Simulation summary

r2SCAN+rVV10 run on otherwise clean InSb(110), reaction H* + H* → H2(g) (recombinative desorption) at two bonded surface atoms (In-H and Sb-H), 1.80 nm² cell finished: H-H distance at the transition state (a bond that the reaction forms) = 1.16 Å, In-H distance at the transition state (a bond that the reaction breaks) = 1.86 Å, Sb-H distance at the transition state (a bond that the reaction breaks) = 1.98 Å, lower bound on the transition state's imaginary frequency = 1109 cm-1